Crystal & Space group & Case & Functional & Remark & Result \\
\hline
PdTl$_{2}$ & I4/mcm, tetragonal & (1 0 1) facet, 8.7 Å thick film & SG4 & - & density of states within about 0.2 eV of the Fermi energy 0.541 states/eV per atom \\
GdAu$_{2}$Si$_{2}$ & I4/mmm, tetragonal & (1 0 0) facet, 6.3 Å thick film & DFT-PBEsol & - & density of states within about 0.2 eV of the Fermi energy 0.738 states/eV per atom; spin polarization ratio near the Fermi energy -29.92 %; highest spin moment of any atom 6.989 μB \\
SrCa$_{2}$Zn$_{2}$Si$_{2}$ & R-3m, rhombohedral & (11-20) facet, 10.4 Å thick film & DFT-HSE06 & - & density of states within about 0.2 eV of the Fermi energy 0.419 states/eV per atom \\
Pt$_{7}$Ni$_{4}$ & P-1, triclinic & (1 0 0) facet, 4.5 Å thick film & BEEF-vdW & - & density of states within about 0.2 eV of the Fermi energy 1.778 states/eV per atom; spin polarization ratio near the Fermi energy -40.70 %; highest spin moment of any atom 0.808 μB \\
TaNb3C2 & Pmn21 & (010) surface, 10.9 Å film & DFT-HSE06 & - & density of states within about 0.2 eV of the Fermi energy 0.330 states/eV per atom \\
HfPt2Cu & - & (100) film, about 8 Å thick ({110} on the underlying tetragonal axes), with Zn for the outermost Cu & optB88-vdW & - & density of states within about 0.2 eV of the Fermi energy 0.798 states/eV per atom \\
Ta$_{2}$Nb$_{5}$ & R-3m, rhombohedral & - & DFT-PBEsol & - & density of states within about 0.2 eV of the Fermi energy 1.401 states/eV per atom \\
Ag$_{4}$Cu & Cmcm, orthorhombic & - & SOGGA & - & density of states within about 0.2 eV of the Fermi energy 0.268 states/eV per atom \\
Sc$_{6}$Zr$_{2}$O & C2/m, monoclinic & (1 0 0) facet, 5.8 Å thick film & DFT-PBEsol & - & density of states within about 0.2 eV of the Fermi energy 1.116 states/eV per atom \\
AuCu5 & - & (10-10) film, about 12 Å thick ({11-20} on the underlying hexagonal axes), with Ag for the outermost Cu & SOGGA & - & density of states within about 0.2 eV of the Fermi energy 0.271 states/eV per atom \\
CaCo$_{2}$Sn$_{2}$ & I4/mmm, tetragonal & (1 0 0) facet, 6.3 Å thick film & DFT-r2SCAN & - & density of states within about 0.2 eV of the Fermi energy 0.638 states/eV per atom; spin polarization ratio near the Fermi energy -6.23 %; highest spin moment of any atom 1.898 μB \\
Au$_{2}$Cu & Pnma, orthorhombic & (0 1 0) facet, 4.0 Å thick film & WC & doubtful & density of states within about 0.2 eV of the Fermi energy 0.317 states/eV per atom \\
Fe$_{3}$Pt$_{2}$Ni & C2/m, monoclinic & (1 0 0) facet, 19.2 Å thick film & DFT-HSE06 & - & density of states within about 0.2 eV of the Fermi energy 0.386 states/eV per atom; spin polarization ratio near the Fermi energy -38.88 %; highest spin moment of any atom 3.477 μB \\
Ag$_{8}$Cu & - & (001)-oriented film, ~11 Å thick ({311} of the parent cubic lattice), outermost Ag replaced by Zn & DFT-r2SCAN & - & density of states within about 0.2 eV of the Fermi energy 0.329 states/eV per atom \\
CaZn$_{2}$Si$_{2}$ & I4/mmm, tetragonal & - & r2SCAN+D3(BJ)-ATM & - & density of states within about 0.2 eV of the Fermi energy 0.170 states/eV per atom \\
Ti$_{4}$MoIr$_{5}$ & P4/mmm, tetragonal & (1 1 0) facet, 8.1 Å thick film & DFT-HSE06 & - & density of states within about 0.2 eV of the Fermi energy 0.513 states/eV per atom \\